gaseous Ta(NtBu), name: (tert-butylimido)tantalum
functional: ωB97M-V//ωB97X-D3(BJ)
Ta 5d character of the added electron's orbital in the geometry-optimised anion: 100 %
root-mean-square (RMS) radius of the orbital occupied by the extra electron in the geometry-optimized anion: 1.4 Å

the gas-phase dissociation Y(SMe)3⁻ → Y(SMe)2⁻ (rearranged) + SMe
functional: ωB97M-V//ωB97X-D3(BJ)
remark: not checked against measurements
dissociation energy (T = 0 K): 3.69 eV

α-alumina, point defect Alᵢ, charge -1, atom: O with 4 Al at 1.82 to 1.95 Å and 2 O at 2.32 to 2.38 Å, 1.9 Å from the defect
functional: r²SCAN ΔSCF
remark: such values missed their lab check
O 1s core-level binding energy shift from the defect-free crystal: -1.40 eV
initial-state contribution to the O 1s core-level shift relative to the perfect crystal: -1.13 eV
final-state term of the O 1s CLS (referenced to the defect-free bulk): -0.27 eV

Al3Sc (Pm-3m), Mn on Sc's site, rich limits set by the pure elements or spontaneous vacancies, ignoring other compounds
functional: PBEsol on r²SCAN geometries
remark: not checked against measurements
solution energy of Mn under Al-rich conditions, relative to bulk Mn: 0.27 eV
solution energy of Mn under Sc-rich conditions, relative to bulk Mn: 2.16 eV

a-In–Ga–Zn–O with cation ratio In:Ga:Zn = 4:1:1, In atom (with a share of the trapped electrons; neighbours O at 2.13, 2.18, 2.25 and 2.30 Å; nearest metal In at 2.84 Å; 4.41 Å from the defect) at interstitial H (charge -1; as a hydroxyl; nearest metals In at 2.4 Å, In at 2.5 Å, In at 2.8 Å, In at 2.9 Å and In at 2.9 Å)
functional: r²SCAN
remark: not checked against measurements; a learned potential made the glass; it may ionize in a larger cell; metals trap two of the electrons, and in HSE06 such forms are almost never as stable as charge +1; includes a lasting rearrangement of the glass; without the cell's charged background, about 0.2 eV higher per unit of positive charge; with the core hole its sign may differ
ΔEB(In 1s, initial state) with respect to the pristine-film In average: 0.43 eV
initial-state indium 1s core-electron binding energy minus that of the same atom without the defect: 0.37 eV

two-atom system of uncharged C and Re in free space, projectile: C, target: Re at rest, energy: lab frame, scattering: classical, potential: repulsive part, state: lowest found
functional: scalar-relativistic r²SCAN
remark: not checked against measurements
nuclear stopping cross-section Sn(E) at E = 106 eV: 31.2 eV Å²
nuclear stopping cross-section Sn(E) at E = 319 eV: 57.6 eV Å²
nuclear stopping cross-section Sn(E) at E = 1065 eV: 96.2 eV Å²
nuclear stopping cross-section Sn(E) at E = 3194 eV: 135 eV Å²

Si(111), with one H on each top Si atom, then modified (added H: 6.9 per nm²), recoil ejection of SiH3 from the surface, recoil group: whole SiH₃, direction: outward normal, surface attachment: 1 Si-Si bond, depth of group's Si below highest atom: 0.68 Å, cell: 1.15 nm², temperature: 0 K
functional: r²SCAN molecular dynamics
remark: this method missed its lab check on differences between elements' cohesive energies; the threshold for a recoil of one of its atoms alone could be quite different
threshold recoil energy: 3.73 eV
ratio of the recoil energy threshold to the removal energy with atoms held fixed: 1.30

reaction Rh(MeCp)(chd)* → Rh(cyclo[CH2CHCHCHCHCH])(MeCp)* + H* on Rh(211), chd: 1,3-cyclohexadiene
functional: harmonic transition-state theory on optB88-vdW//rev-vdW-DF2
remark: the same calculation in rev-vdW-DF2 missed its lab check on barriers; a bond is so stretched that an adsorbate may be little more than its pieces; DFT didn't follow the whole path
log10 of the reverse rate constant in s⁻¹ at 300 °C, per site at unit coverages: -6.0

TiPdGe (P-62m, hexagonal), at the r2SCAN equilibrium geometry
functional: PBEsol
resistivity–mean free path product for transport along a, constant-λ approximation: 57.5 ×10⁻¹⁶ Ω m²
(ρ₀λ)_c, constant mean free path: 34.9 ×10⁻¹⁶ Ω m²
ρλ (constant λ, from direction-averaged σ): 47.3 ×10⁻¹⁶ Ω m²

SiO₂/Si(110) stack, O atom (bonded to 2 Si at 1.61 to 1.64 Å with an angle of 153°; 0.4 Å into the amorphous SiO2 from the interface) in a stack
functional: PBEsol ΔSCF on HSE06 geometries
remark: atoms' shifts narrowly missed their lab check; one small model of the interface
core-level shift (CLS) of O 1s from its mean binding energy at interior sites of the amorphous SiO₂: -0.96 eV
initial-state ΔBE(O 1s) vs. mean line in the a-SiO₂ interior: 0.02 eV
final-state contribution to the O 1s core-level shift relative to the mean line inside the amorphous SiO₂: -0.98 eV

zirconia (ZrO₂) (P4₂/nmc, tetragonal), point defect Znᵢ, atoms exchanged with reservoirs of the pure elements
functional: rev-vdW-DF2 with HSE06 band edges
remark: a lower state may be missing; not checked against measurements
formation energy (EF = Eg/2): 2.16 eV
thermodynamically stable charge state at EF = E_VBM + Eg/2: 2 e

germanium (Ge), point defect Ga_Ge, q = -1, without phonon-carrier scattering
functional: PBEsol (partly with r²SCAN force constants) + T-matrix and Boltzmann transport
remark: the same calculation in r2SCAN missed its lab check on dopants that give free carriers; the host's gap nearly or wholly closes in this functional
number density of defects degrading the 300 K lattice thermal conductivity by 10%: 1.9e+20 cm⁻³

amorphous InGaZnO4 (cooled at 3 K/ps), Zn atom (bonded to 4 O; 3.81 Å from the defect) at an O vacancy (charge 0; the missing O was bonded to 1 In, 1 Ga and 2 Zn; nearest metals Zn at 1.4 Å, Zn at 1.7 Å, In at 2.3 Å, Ga at 2.7 Å and Ga at 3.1 Å)
functional: LAK on r²SCAN geometries
remark: such values missed their lab check; a learned potential made the glass; includes a lasting rearrangement of the glass
electric quadrupole interaction constant C_Q(⁶⁷Zn): 25.5 MHz

am-In₂O₃, O atom (bonded to 4 In; 2.81 Å from the defect) at an O vacancy holding one H (charge +1; as H on metal; the missing O was bonded to 4 In; nearest metals In at 2.2 Å, In at 2.2 Å, In at 2.4 Å, In at 2.6 Å and In at 3.6 Å)
functional: r²SCAN
remark: such values missed their lab check; a learned potential made the glass; includes a lasting rearrangement of the glass
¹⁷O quadrupolar coupling constant C_Q: -1.81 MHz
quadrupole asymmetry parameter η: 0.31

gas-phase ligand exchange Pt(CH3)3Cp + SiH2Cl2 → Pt(CH3)2CpCl + SiH2ClCH3
functional: r²SCAN-D4//ωB97X-D3(BJ)
remark: not checked against measurements; part of the path wasn't followed, so the barrier may be higher
H(TS) − H(separated reactants) at 298 K on the singlet (S = 0) surface: 162.6 kJ/mol

two-atom system of uncharged O and Ge in free space, lowest electronic state found, head-on collision, vs. center-of-mass energy
functional: scalar-relativistic r²SCAN
remark: not checked against measurements
turning-point distance for a collision energy of 1 eV: 1.240 Å
turning-point distance for a collision energy of 3 eV: 1.209 Å
turning-point distance for a collision energy of 10 eV: 1.131 Å
turning-point distance for a collision energy of 30 eV: 1.004 Å
turning-point distance for a collision energy of 100 eV: 0.805 Å
turning-point distance for a collision energy of 300 eV: 0.591 Å

an isolated pair of neutral Zn and Ag atoms, lowest electronic state found, relative to the separate atoms
functional: scalar-relativistic ωB97M-V
remark: not checked against measurements
potential energy of interaction with the atoms 2.2 Å apart: 0.040 eV
potential energy of interaction with the atoms 2.4 Å apart: -0.333 eV

gas-phase silylation Ru(EtCp)2 + SiH4 → Ru(EtCp)(SiH3) + EtCpH, EtCpH: 1-ethylcyclopentadiene
functional: ωB97X-D3(BJ)
ΔSTS (298 K, 1 bar, singlet, step 2 of 2, vs. separated reactants): -151.4 J/(mol K)
ΔZPVE (TS minus isolated reactants, singlet PES, step 2 of 2): 2.5 kJ/mol

shorted metal/Al₀.₇₅Sc₀.₂₅N/metal structure ((0001)-oriented wurtzite film, Hf(0001) electrodes), 8 cation planes across the film, ordered cation sublattice with zigzag chains of the minority species, film's in-plane lattice imposed on hcp Hf, no domain walls
functional: LDA on r²SCAN+rVV10 geometries
remark: not checked against measurements; an interface reacted
out-of-plane E-field in the film (negative if depolarizing): 3.9 MV/cm

amorphous Si₃N₄ with 4.3 NH₂ and 4.3 NH per 100 Å² of surface, Mo(C6H6)2 adsorbed on a full inhibitor layer of acetic acid (bound by AcOH + NH2* → C2H3O2* + NH3; 4.3 per nm²), 1.16 nm² supercell
functional: r²SCAN+rVV10
remark: one patch of a glass that a learned potential made; the slab has a lower form
nearest-neighbor distance from the molecule's H to inhibitor O: 2.49 Å
Δz of the precursor's Mo from the undisturbed layer's top heavy atom, positive above it: 1.7 Å
net Bader charge on the adsorbed molecule: 0.02 e

the reaction SiHI2* → SiI2* + H* on Si-terminated hexagonal MoSi2(10-11)
functional: harmonic transition-state theory on RPBE//rev-vdW-DF2
remark: the surface itself rearranges; an adsorbate has partly split; the saddle has no imaginary mode on a rigid slab; the barrier may be too low, as DFT didn't follow the whole path
log10 of the forward rate constant in s⁻¹ at 200 °C: 12.3
log10 of the forward rate constant in s⁻¹ at 300 °C: 12.4
log10 of the forward rate constant in s⁻¹ at 400 °C: 12.4

cubic diamond (carbon), point defect Al_C, charge +1, spin 1, about C3v symmetry, nucleus: C with 4 C at 1.54 to 1.56 Å, 2.53 Å from the atom with the most spin, mean of 3 alike
functional: DD-PBE0 on HSE06 geometries
remark: probably depends on the cell's size
¹³C Fermi contact term a: 0.79 MHz
b(¹³C) (where A∥ = a + 2b): 0.65 MHz
integrated spin magnetization in the atom's Voronoi volume: 0.009 electrons

Cu at the coincidence interface of Rh(111) with bcc Ta(110), A = 0.75 nm² per solute, coincidence lattice of 6:5 surface meshes, azimuthal rotation 19.5°, Ta strained by -0.4% and -2.4%
functional: PBEsol
remark: not checked against measurements; an idealized interface, with no sites tried inside the Ta
energy change on moving the solute from a substitutional site in bulk Rh to the most stable segregation site: -0.17 eV

P-adsorbed RhSi(011) (MnP-type, Si-terminated, axes b < a < c), surface cell area 1.58 nm²
functional: optB88-vdW//rev-vdW-DF2
remark: not checked against measurements; lies above a mixture of thinner and denser layers in rev-vdW-DF2
adsorbate formation energy averaged over the layer, 5.1 nm⁻², with chemical potentials set by PH₃(g) and H₂(g): -0.68 eV

Ta(NMe2)5 adsorbed on bare rutile TiO2(110), molecular adsorption, coverage 0.87 nm⁻²
functional: rev-vdW-DF2//r²SCAN+rVV10
remark: not checked against measurements; the gap nearly closes, so it's sensitive to the cell and method; depends on the slab's thickness
adsorption energy, negative when adsorption is favourable: -0.98 eV

copper (Cu) (Fm-3m, cubic), [100] tensile test under a steady hydrostatic tensile preload of 2 GPa, otherwise free to deform, stress and strain zeroed after preloading
functional: PBEsol
remark: past the first instability in r2SCAN
tensile stress (true) at 27.5% extension: 25.4 GPa
tensile stress (true) at 30% extension: 26.3 GPa
tensile stress (true) at 32.5% extension: 26.9 GPa
tensile stress (true) at 35% extension: 27.2 GPa
tensile stress (true) at 37.5% extension: 27.3 GPa
tensile stress (true) at 40% extension: 27.1 GPa

H_O (one H on an O site) in amorphous In-Ga-Zn oxide with In:Ga:Zn = 2:3:1
functional: HSE06
remark: a learned potential made the glass; not checked against measurements; in r2SCAN it would probably ionise first at some sites
σ over sites of the lowest single-hop barrier for metal-bonded H to hydroxyl, charge +1: 0.34 eV
standard deviation over sites of the lowest single-hop migration barrier for H moving between metal atoms, charge state +1: 0.61 eV

gaseous Ge(CH2tBu)Cl3⁻, doublet, anion of: trichloro(neopentyl)germane
functional: ωB97X-D3(BJ)
central atom–ligand distance d(Ge–C): 1.985 Å
shortest distance from the central germanium atom to a ligand chlorine atom: 2.225 Å
largest Ge–Cl separation between centre and ligand: 2.390 Å
smallest C–Ge–Cl valence angle: 99 °
largest C–Ge–Cl bond angle: 100 °
smallest chlorine–germanium–chlorine angle: 97 °

inelastic electron–GeH₃ collision yielding the anion H⁻ and a GeH₂⁺ cation made of loosely bound fragments in the gas phase
functional: CCSD(T)//ωB97X-D3(BJ)
remark: not checked against measurements
minimum energy thermochemically required for the reaction at 0 K: 10.61 eV

a Si dangling bond (backed by two Ge and one Si) near the interface of HfO2/SiO2 on Si0.75Ge0.25(001) strained to Si, 0.6 Å into the Si0.75Ge0.25 from interface 4, the lower (001) face of Si0.75Ge0.25 against SiO2, total charge 0, reaction: Si• + H2O → Si-OH + H
functional: r²SCAN
remark: one path at one site in one model; the released atom ends up bonded, not free; may include a change elsewhere in the stack; not checked against measurements
forward energy barrier: 1.13 eV
reverse barrier: 1.24 eV
total-energy change from initial to final state: -0.11 eV

acid-hydrolytic rupture of the Si–N linkage of Si(OH)₃-NH₂ (a molecular model of silicon nitride) by H₃O⁺ in aqueous media, 4 additional explicit water molecules, 1 M etchant, associative mechanism
functional: DLPNO-CCSD(T)/CBS//B3LYP-D4 plus ωB97M-V/SMD solvation
remark: this method missed its lab check; ωB97M-V's Si-N barriers are far below those from measured etch rates
maximum Gibbs energy rise from the reactants or any minimum to a later transition state at 25 °C: 33.5 kJ/mol
decadic logarithm of the Eyring–Polanyi rate per bond in s⁻¹ at 25 °C with etchant at 1 mol dm⁻³: 6.9

Σ43 (335)[1-10] symmetric tilt grain boundary in rock-salt TiN
functional: r²SCAN
remark: not checked against measurements
W_sep: 3.55 J/m^2